Computed values

## Ru(EtCp)2 adsorbed on a free monolayer of MoS2, coverage 0.72 per nm², intact
ωB97M-V//r2SCAN+rVV10 results
remark: not checked against measurements
adsorption energy, defined as E(adsorbate/surface) − E(surface) − E(free adsorbate): -0.87 eV

## c-elemental silicon, interstitial Ta atom (Ta_i), in the lowest form on its migration path
DFT (PBEsol) results
remark: the same calculation in r2SCAN missed its lab check
charge-state +1 relaxation volume, Fermi level pinned to the valence band edge: 7.1 Å^3
relaxation volume at charge +1, Fermi level at the bottom of the conduction band: 4.1 Å^3

## hydroxyl-covered monoclinic HfO2(-111) with OH densities of 2.3 nm⁻² (terminal) and 2.3 nm⁻² (bridging), surface O atom (bonded to 3 Hf, and to Hf of the adsorbate; 1.3 Å below the adsorbate-free surface's top heavy atom) beside reacted Hf(NMe2)4 (split into C6H18HfN3 (on Hf and O) and C2H7N (with H from the slab, with no bond to the surface)), coverage 0.76 per nm²
r2SCAN+rVV10 results
remark: other products may be lower
minimum bond distance r_min(O–Hf): 2.21 Å
longest O–Hf bond: 2.27 Å
O(surface)-Hf(adsorbate) bond distance: 2.19 Å

## formation of cyclo[CH(SiH)CHCHCHCH]* and H* from cyclo[CH(SiH2)CHCHCHCH]* on the Si termination of MnP-type RhSi(011) (lattice constants b < a < c)
optB88-vdW//rev-vdW-DF2 results
remark: not checked against measurements
ΔEr (each adsorbed species calculated separately): 0.11 eV

## Cu(111) (clean surface), surface Cu atom (bonded to H and 9 Cu, and to Si of the adsorbate; 0.1 Å above the adsorbate-free surface's top heavy atom; one of 2 alike) beside intact adsorbed SiH3Me, coverage 1.14 per nm²
RPBE ΔSCF on r2SCAN+rVV10 geometries results
remark: its lab check passed, but had no case like this
Cu 2p3/2 binding energy (referenced to the Fermi level, calibrated to one measured line): 933.35 eV
Cu 2p3/2 core-level shift with respect to the substrate line: 0.54 eV

## ruthenium-electrode MIM stack, Ru(0001)/a-HfO2/Ru(0001), interface 1
DFT (PBEsol) results
remark: one small model of the interface; the same calculation in HSE06 failed its lab check
SBH for electrons at the metal/oxide contact: 1.60 eV

## polar o-Hf0.5Zr0.5O2 with 6.25% of the cations replaced by La and 1.56% of the O sites left vacant as compensation, clamped to the polar phase's (111) plane at +3% biaxial strain, in its own lowest orientation, one quasi-random Hf15Zr15La2O63 cell
r2SCAN+rVV10 results
effective coordination number of La: 6.6
mean interatomic distance from La to its bonded neighbors: 2.420 Å
effective coordination number of Hf: 6.5
mean interatomic distance from Hf to its bonded neighbors: 2.141 Å
effective coordination number of Zr: 6.2
mean interatomic distance from Zr to its bonded neighbors: 2.144 Å

## rock-salt magnesium monoxide, Ge substituting for Mg (Ge_Mg), neutral, 1e20 defects/cm³
HSE06 (partly with r2SCAN force constants) + T-matrix and Boltzmann transport results
remark: the same calculation in r2SCAN missed its lab check
κL (300 K, boundary MFP 20 nm): 16.6 W m⁻¹ K⁻¹
κL (300 K, boundary MFP 100 nm): 25.4 W m⁻¹ K⁻¹
κL (300 K, boundary MFP 1000 nm): 33.7 W m⁻¹ K⁻¹

## gaseous Pt(CO)2, name: dicarbonylplatinum
CCSD(T)//ωB97X-D3(BJ) results
remark: not checked against measurements
ionization energy without geometry relaxation: 9.01 eV
electron affinity (vertical): 0.64 eV
adiabatic electron affinity Eea: 0.85 eV
vertical photodetachment energy of the anion: 0.92 eV

## reaction WOF4(AsH3)(g) + e⁻ → WOF4(g) + AsH3⁺(g) + 2e⁻
r2SCAN-D4//ωB97X-D3(BJ) results
remark: not checked against measurements
0 K thermochemical limit for the reaction: 10.05 eV

## N_O defect in a-In-Ga-Zn-O with a cation ratio of In:Ga:Zn = 3:1:2, charge 0, with N bonded to Zn at 1.92 Å, Zn at 1.92 Å, In at 2.07 Å
DFT (r2SCAN) results
remark: a learned potential made the glass
net Bader charge of that nitrogen atom: -1.13 e

## pair of neutral He and Ti atoms in vacuum, lowest electronic state found, the interaction energy over the bare nuclei's repulsion
scalar-relativistic r2SCAN results
remark: not checked against measurements; r2SCAN's free Ti atom has a configuration that isn't the lowest in CCSD(T)
Coulomb screening function at an internuclear distance of 1.6 Å: 0.00215
Coulomb screening function at an internuclear distance of 1.8 Å: 0.00104
Coulomb screening function at an internuclear distance of 2 Å: 0.000609
Coulomb screening function at an internuclear distance of 2.2 Å: 0.000437
Coulomb screening function at an internuclear distance of 2.4 Å: 0.000343

## N-for-O substitution in amorphous In-Ga oxide with 3 In to every 1 Ga, at an O site originally bonded to Ga at 1.95 Å, In at 2.14 Å, In at 2.26 Å, In at 2.45 Å
HISS results
remark: a learned potential made the glass; not checked against measurements, and a related check on crystals missed; a single hole may be bound too weakly; one site in one model
(+/0) CTL below the CBM: 1.10 eV
(0/-) CTL below the CBM: 1.09 eV
(+/0) CTL above the VBM: 2.15 eV
(0/-) CTL above the VBM: 2.16 eV

## Au_5/TaC(100) (clean surface), lowest heaped or upright form
r2SCAN+rVV10 results
smallest Au-Au separation within the cluster: 2.63 Å
shortest adsorbate–C(surface) distance: 2.29 Å
total Bader charge of the cluster: -1.09 e
net spin magnetization of the cluster by Hirshfeld partitioning: 0.0 Bohr magnetons
cluster–support adhesion energy, E_adh (gas-phase cluster fixed in the adsorbed geometry as reference, positive for binding): 8.44 eV

## B(OH)2 + Cl channel of gas-phase BCl(OH)2 dissociation
ωB97M-V//ωB97X-D3(BJ) results
remark: not checked against measurements
ΔE_diss(0 K): 5.29 eV

## t-zirconium(IV) oxide, Pt substituting for Zr (Pt_Zr)
r2SCAN with HSE06 band edges results
remark: spin-orbit coupling matters here, and is left out; less sure for a partly filled d or f shell; the host's gap may be too narrow
(2-/4-) CTL above the VBM: 4.13 eV
(2-/4-) CTL below the CBM: 1.57 eV

## gas-phase reaction Mo(NH2)4 → Mo(NH2)3 + NH2
CCSD(T)//PBE0-D3(BJ) results
remark: not checked against measurements
bond dissociation enthalpy (BDE) at 298 K: 293.2 kJ mol⁻¹

## H2S on hydroxylated wurtzite ZnO (10-10) with 3.0 on-top OH, 3.0 bridging OH and 3.0 co-adsorbed H2O molecules per nm², coverage 0.75 per nm², intact
r2SCAN+rVV10 results
remark: at best metastable, as a reacted form is lower in r2SCAN+rVV10
E_def(surface): 0.04 eV
distortion energy of the adsorbate, E_dist,ads: 0.00 eV
ΔE_int of the deformed adsorbate and slab: -0.44 eV
change in nonlocal dispersion energy on adsorption: -0.16 eV
change in vibrational zero-point energy (ZPE) due to adsorption: 0.06 eV
maximum harmonic frequency of the adsorbate: 2645 cm^-1

## low-density a-InGaZnO4 (ρ = 4.75 g/cm³), O atom (bonded to 2 Ga and 1 Zn; 2.88 Å from the defect) at an O vacancy holding one H (charge +1; as H on metal; the missing O was bonded to 2 In and 1 Ga; nearest metals Ga at 1.9 Å, In at 2.4 Å, In at 2.9 Å, Zn at 3.3 Å and Zn at 4.0 Å)
DFT (r2SCAN) results
remark: not checked against measurements; a learned potential made the glass; without the cell's charged background, about 0.2 eV higher per unit of positive charge; with the core hole its sign may differ
initial-state O 1s core-level shift (CLS) from the mean O binding energy in the defect-free film: 0.54 eV
ΔEB(O 1s, initial state) with respect to the same site in the defect-free cell: 0.12 eV

## reaction Rh(acac)* → Rh(CH3C(O)CC(CH3)O)* + H* on Al/Rh-terminated RhAl(110), acac: acetylacetonate
optB88-vdW//rev-vdW-DF2 results
remark: the same calculation in rev-vdW-DF2 missed its lab check
forward barrier Ea,fwd, referenced to the adsorbed reactant: 0.80 eV

## 4H-carborundum (P6_3mc), defect pair of an interstitial O atom and an interstitial O atom (O_i–O_i), 4H polytype, charge -1, spin 1/2, about C1 symmetry, nucleus: Si with 4 C at 1.86 to 1.90 Å, 1.86 Å from the atom with the most spin
DD-PBE0 on HSE06 geometries results
remark: this charge is never the stable one; the isotropic part lacks core polarization
A_iso(²⁹Si): 12.8 MHz
silicon-29 dipolar hyperfine coupling constant (A∥ − A_iso)/2: -1.98 MHz

## electron-impact ion-pair formation from gas-phase HfH2Cl2 giving HfHCl2⁺ and H⁻
PBE0-D3(BJ)//ωB97X-D3(BJ) results
remark: not checked against measurements
0 K thermochemical limit for the reaction: 10.14 eV

## adsorbate-free CoSi2(111) cut to expose an intact Si-Co-Si sandwich layer, surface Co atom (bonded to 7 Si, and to Cl of the adsorbate; 0.5 Å below the adsorbate-free surface's top heavy atom) beside reacted Si2Cl6 (split into Cl5Si2 (on Co) and Cl (on Co and Si)), coverage 0.91 per nm²
r2SCAN+rVV10 results
remark: other products may be lower
minimum bond distance r_min(Co–Si): 2.30 Å
longest Co–Si bond: 2.37 Å
Co(surface)-Cl(adsorbate) bond distance: 2.35 Å

## tetraboron carbide (Cm), interstitial Mo atom (Mo_i)
DD-RSH-CAM results
remark: a lower state may be missing; a charge may not be stable; this method missed its lab check
minimum stable charge state: -3 e

## amorphous InGaZnO_x (In/Ga/Zn molar ratio 1/3/2), O atom (bonded to 2 In and 1 Ga at 1.82 to 2.23 Å), defect-free, quenched sample 3
DFT (r2SCAN) results
remark: such values missed their lab check; a learned potential made the glass
¹⁷O C_Q: 3.99 MHz
quadrupolar asymmetry parameter ηQ: 0.62

## pristine RuAl(110), surface Al atom (bonded to 6 Ru and 3 Al, and to O of the adsorbate; level with the adsorbate-free surface's top heavy atom; one of 2 alike) beside intact adsorbed acetone, coverage 1.00 per nm²
r2SCAN on r2SCAN+rVV10 geometries results
ground-state q_Bader(Al): 1.86 e
atoms-in-molecules (AIM) charge on Al with the core vacancy present and its charge counted: 0.64 e

## elementary step O3* → O2* + O* on EtCp-covered Ru(0001) (1.3 EtCp nm⁻²), 1.59 nm² cell
harmonic transition-state theory on optB88-vdW//rev-vdW-DF2 results
remark: the same calculation in rev-vdW-DF2 missed its lab check on clean surfaces' barriers; an adsorbed state may be short-lived; only a state on top of the layer, and a chemisorbed one may have been missed; no saddle, as the path falls straight to the products; may be too fast, as any rise to the separated fragments isn't counted; a reactant or product has no intact minimum; further bonds break past the saddle
base-10 logarithm of the per-site reverse rate constant in s⁻¹ at 300 °C and unit coverages: 2.8

## Rh(111) with adsorbed Mo(CO)6 and no other surface species or termination layer, coverage 1.01 per nm², intact
rev-vdW-DF2 results
remark: the same calculation in r2SCAN+rVV10 missed its lab check; at best metastable, as a reacted form is lower in r2SCAN+rVV10
adsorption energy, defined as E(adsorbate/surface) − E(surface) − E(free adsorbate): -0.38 eV

## C-adsorbed IrSi(011) (Si termination, axis order b < a < c), 1.57 nm² cell
optB88-vdW//rev-vdW-DF2 results
remark: not checked against measurements; the surface itself rearranges
integral formation energy per adsorbate at 5.1 nm⁻², CH4(g)/H2(g) references: 2.89 eV

## a 3-layer stack of InSe in AbbA BccB AbbA stacking, sites lettered from the bottom, anions in capitals, doped by two symmetric gates, carriers at 300 K, atoms held fixed
DFT-LDA results
remark: not checked against measurements; rough if the carriers fill a light pocket
Fermi level relative to the valence band maximum at a hole density of 3×10¹³ cm⁻²: 16 meV
Fermi level relative to the valence band maximum at a hole density of 1×10¹³ cm⁻²: 51 meV
Fermi level relative to the valence band maximum at a hole density of 0.3×10¹³ cm⁻²: 83 meV
μ − E_CBM at an areal electron density of 0.3×10¹³ cm⁻²: 74 meV
μ − E_CBM at an areal electron density of 1×10¹³ cm⁻²: 157 meV
μ − E_CBM at an areal electron density of 3×10¹³ cm⁻²: 434 meV

## sapphire (aluminum(III) oxide), Al interstitial (Al_i), charge -2, spin 1/2, about C3 symmetry, nucleus: Al with 3 O at 1.80 Å and 1 Al at 2.25 Å, part of the defect, 2.42 Å from the atom with the most spin
PBEsol on HSE06 geometries results
remark: the state is in doubt
quadrupole coupling constant CQ(²⁷Al): -22.1 MHz
site spin magnetisation (Voronoi-cell integration): 0.297 electrons

## pair of neutral As and Zr atoms in vacuum, lowest electronic state found
scalar-relativistic r2SCAN results
energy gap between the two lowest electronic configurations found at 1.1 Å: 0.63 eV
energy gap between the two lowest electronic configurations found at 1.3 Å: 0.94 eV
energy gap between the two lowest electronic configurations found at 1.4 Å: 0.08 eV
energy gap between the two lowest electronic configurations found at 1.6 Å: 0.10 eV
energy gap between the two lowest electronic configurations found at 1.8 Å: 0.44 eV
energy gap between the two lowest electronic configurations found at 2 Å: 0.48 eV